Calculated properties

GGA-PBEsol predicts that a (111) film of Fr2WBr6 (about 12 Å thick (on the ordered crystal's own axes), with Cl for the outermost Br) has a DOS within ~0.2 eV of EF of 1.435 states/eV per atom.
GGA-PBEsol gives a (11-20)-oriented film of CaLa2P (roughly 8 angstroms thick, using the ordered phase's crystallographic axes, outermost calcium atoms replaced by magnesium) a DOS within ~0.2 eV of EF of 1.319 states/eV per atom.
r2SCAN+D3(BJ) predicts that a sheet of V2CS2 [P-3m1] (2 layers) has a DOS within ~0.2 eV of EF of 0.327 states/eV per atom.
r2SCAN+SOC predicts that Ta2Nb5 (0001) [No. 166] (film 13.3 angstroms in thickness) has a DOS within ~0.2 eV of EF of 1.224 states/eV per atom.
LDA gives the (10-10) surface of PtAg5 [P-62m] (8.5 Å film) a DOS within ~0.2 eV of EF of 0.310 states/eV per atom.
r²SCAN gives AuCu3 (100) [No. 139] (film 5.6 angstroms in thickness) (remark: doubtful) a DOS within ~0.2 eV of EF of 0.291 states/eV per atom.
LDA gives Zr2TiIr2In3 [Amm2] a DOS within ~0.2 eV of EF of 0.402 states/eV per atom.
LDA gives Co2ZnAl3 [P4/mmm] a DOS within ~0.2 eV of EF of 0.498 states/eV per atom, a DOS spin polarization near EF of 16.78 % and a largest single-site spin moment (m_max) of 0.254 μB.
GGA-PBEsol predicts that Y3ScAl4 (110) [No. 123] (film 9.9 angstroms in thickness) has a DOS within ~0.2 eV of EF of 0.603 states/eV per atom.
GGA-PBEsol predicts that Cu2NiO3 (100) [No. 59] (film 7.9 angstroms in thickness) (remark: not the ground state; doubtful) has a DOS within ~0.2 eV of EF of 0.512 states/eV per atom, a DOS spin polarization near EF of 5.80 % and a largest single-site spin moment (m_max) of 1.064 μB.
r²SCAN predicts that BaAuAl2Ge (100) [No. 107] (film 8.9 angstroms in thickness) (remark: doubtful) has a DOS within ~0.2 eV of EF of 0.488 states/eV per atom.
r2SCAN+rVV10 predicts that the (110) surface of Ti2NbIn [Fm-3m] (4.6 Å film) has a DOS within ~0.2 eV of EF of 1.265 states/eV per atom.
LDA predicts that the (100) surface of Y3Fe2B2N3 [I4/mmm] (6.8 Å film) has a DOS within ~0.2 eV of EF of 0.542 states/eV per atom, a DOS spin polarization near EF of -41.58 % and a largest single-site spin moment (m_max) of 2.045 μB.
AM05 predicts that MoPt5Cu4 (101) [No. 123] (film 8.2 angstroms in thickness) has a DOS within ~0.2 eV of EF of 0.772 states/eV per atom.
HSE06 gives Sc3Au2Ga4 (001) [No. 12] (film 14.6 angstroms in thickness) a DOS within ~0.2 eV of EF of 0.317 states/eV per atom.
r²SCAN predicts that Hf2Si [No. 140] has a DOS within ~0.2 eV of EF of 0.343 states/eV per atom.